First-principles data

* monoclinic TaLi5O5 (C2/m), -1.6% uniaxial deformation along [100]: PBE volume 9.8 Å³/atom